Bi5O7(NO3) [P21/c] | DFT-r2SCAN | net magnetic moment μ: 0.00 Bohr magnetons per atom
GeSeS [P2₁/c, no. 14] | r²SCANh | computed band-gap energy: 2.88 eV
InSiSe₃ [P3̄1m, no. 162] | r²SCAN+rVV10 | κ_lat along the highest-conductivity axis (T = 300 K, r2SCAN+rVV10): 4.3 W/(m K)
MgScAlO4 [R3m] | DFT-r2SCAN | mass density: 3.54 g/cm³ | E_hull (compound itself excluded from the hull): 54 meV/atom | cohesive energy (E_coh): 6.33 eV per atom
hexagonal gallium telluride [P6₃/mmc, no. 194] | derived from AMSET without the carriers' screening of phonons (r²SCAN's bands fitted to HSE06's, with spin-orbit coupling), and from the phonons' Boltzmann equation (r²SCAN+rVV10) | peak n-type ZT at 300 K with the calculated lattice thermal conductivity: 0.0429
Nb₂Te₉ [P1̄, no. 2], temperature: 300, bands: hse06, carriers: holes, doping: 19 | phonons at Γ and the response to a field (r²SCAN+rVV10) | static dielectric constant ε_s (AMSET input): 17.7 | ħω_po: 9 meV
CuZn2GaS4 [I-42m] | Boltzmann equation in r²SCAN+rVV10 | fractional contribution of intermode tunnelling to κ_ph at T = 300 K from the phonon Boltzmann equation in r2SCAN: 1.05 % | r2SCAN Boltzmann-transport lattice thermal conductivity anisotropy (highest/lowest direction) at 300 K: 1.06 | minimum principal component of κ_ph(300 K) from the BTE at the r²SCAN level: 17.24 W/(m K) | mean relative phonon linewidth at 300 K (BTE, r2SCAN): 1.91 % | average κ_lat (r2SCAN+vdW, 300 K): 17.6 W/(m K)
Y₂GeCl₂ [R3̄m, no. 166] | r²SCAN with spin-orbit coupling | VBM spin splitting (r2SCAN): 0.000 meV | linear spin-splitting coefficient at the valence band maximum (r2SCAN): 0.00 eV Å | Rashba contribution to the spin texture at the valence band edge (r2SCAN): 0.00 % | r2SCAN spin splitting at the conduction band minimum: 0.000 meV | CBM k-linear spin-splitting strength (r2SCAN+SOC): 0.00 eV Å
Li₂SrBr₄ [Pnma, no. 62] | DFT-r2SCAN | mass density: 3.90 g/cm³ | E_hull (compound itself excluded from the hull): 28 meV/atom | cohesive energy (E_coh): 3.47 eV per atom
NiCoS4 [P21/c] | DFT-r2SCAN | computed band-gap energy: 0.00 eV
MgZn2S3 [Cmc21] | DFT-r2SCAN | phonon thermal conductivity κ_ph in the direction where it is highest, from the Boltzmann equation with r2SCAN at 300 K: 16.80 W/(m K)
ordered AgInSe₀.₅S₁.₅ [C2, no. 5] | DFT-HSE06 | computed minimum vertical gap between the valence and conduction bands: 1.38 eV | mass density: 5.03 g/cm³ | E_hull (compound itself excluded from the hull): 3 meV/atom
NaZn₄P₃ [R3̄m, no. 166] | DFT-HSE06 | computed minimum vertical gap between the valence and conduction bands: 1.52 eV | mass density: 4.16 g/cm³ | E_hull (compound itself excluded from the hull): -16 meV/atom
Zn2SiTe4 [I-42m] | DFT-HSE06 | net magnetic moment μ: 0.00 Bohr magnetons per atom
Bi2MnSe4 [C2/m] | DFT-r2SCAN | bulk modulus K: 30 GPa
Er₂GaTe [C2/m, no. 12] | DFT-r2SCAN | mean atomic volume: 27.3 A^3/atom
CuAl₅ [Cmcm, no. 63] | DFT-r2SCAN | mass density: 3.45 g/cm³ | E_hull (compound itself excluded from the hull): 38 meV/atom | cohesive energy (E_coh): 3.71 eV per atom | Fermi-level density of states: 0.29 per eV per atom
CaZnO₂ [Pnma, no. 62] | DFT-r2SCAN | computed minimum vertical gap between the valence and conduction bands: 2.73 eV
FeSi₄P₄ [P1, no. 1] | DFT-r2SCAN | phononic thermal conductivity κ_ph parallel to the crystallographic a axis at 300 K from the BTE at the r2SCAN level: 45.38 W/(m K) | lattice thermal conductivity along the b axis at 300 K (BTE, r2SCAN): 44.15 W/(m K) | r2SCAN BTE lattice thermal conductivity along c at 300 K: 45.58 W/(m K) | Λ at κ_cum/κ_L = 0.5 (r2SCAN phonon BTE, 300 K): 153.3 nm | average lattice thermal conductivity κ_L at 300 K without isotope scattering (Boltzmann transport equation, r2SCAN): 44.88 W/(m K) | four-phonon (4ph) share of scattering among the phonons responsible for heat transport at 300 K from the Peierls–Boltzmann equation in r2SCAN: 2.6 %
(0 1 1) Mn₃Fe surface [Pmmm, no. 47] | r²SCAN+rVV10 | γ_surf: 2.48 J/m²
KSn4Te5 [C2/m], (201) surface | r²SCAN+rVV10 | γ_surf: 0.29 J/m²
AgIn₂AsSe₂ [I4̄m2, no. 119], temperature: 300 | Boltzmann equation in PET-MAD, on a structure that the potential relaxed and DFT didn't (remark: without scattering by electrons) | lattice contribution to the thermal conductivity along b at 300 K (Boltzmann transport, ML interatomic potential): 1.64 W/(m K) | c-axis lattice thermal conductivity at 300 K from the Boltzmann transport equation with a machine-learned potential: 0.83 W/(m K)
YTiNi [P4/nmm] | DFT-r2SCAN | mean atomic volume: 19.4 A^3/atom
ZnV3O7 [Pnma] | r²SCAN+U | largest atomic magnetic moment: 0.73 Bohr magnetons | magnetization: 0.26 T | magnetic energy difference ΔE = E_other − E_FM (lowest-energy other order): 1 meV per magnetic atom
ordered Mg₀.₅Zn₀.₅O [Pmc2₁, no. 26] | G0W0 with spin-orbit coupling | computed band-gap energy: 4.68 eV [measured: Mg0.5Zn0.5O (alloy): band gap = 4.5 eV (film)]
MgBe₂Te₃ [Cmc2₁, no. 36] | r²SCAN+rVV10 | bulk modulus K: 52 GPa
Mg₃Al₂Se₆ [R3, no. 146] | DFT-HSE06 | lattice contribution to the thermal conductivity at 300 K, maximum over all directions (Boltzmann transport, HSE06): 4.55 W/(m K)
MgBe2Se3 [Cc] | DFT-r2SCAN | phononic thermal conductivity κ_ph parallel to the crystallographic a axis at 300 K from the BTE at the r2SCAN level: 20.01 W/(m K) | lattice thermal conductivity along the b axis at 300 K (BTE, r2SCAN): 18.88 W/(m K) | r2SCAN BTE lattice thermal conductivity along c at 300 K: 19.30 W/(m K) | Λ at κ_cum/κ_L = 0.5 (r2SCAN phonon BTE, 300 K): 151.7 nm | average lattice thermal conductivity κ_L at 300 K without isotope scattering (Boltzmann transport equation, r2SCAN): 21.48 W/(m K) | four-phonon (4ph) share of scattering among the phonons responsible for heat transport at 300 K from the Peierls–Boltzmann equation in r2SCAN: 6.6 %
YCu4Be [P-6m2] | DFT-r2SCAN | bulk modulus K: 120 GPa
CsCl-type ruthenium monosilicide [Pm3̄m, no. 221] | r²SCAN, with independent particles | extinction coefficient κ of the film at a wavelength of 193 nm: 1.30 | n (film, λ = 193 nm): 2.67 | thickness needed to block 193 nm light to OD 3: 79 nm
(1 0 0) rock salt magnesium sulfide surface | DFT-r2SCAN | valence band maximum below the vacuum level: 5.72 eV
Ga₂SiTe [I4̄2d, no. 122] | DFT-HSE06 | net magnetic moment μ: 0.00 Bohr magnetons per atom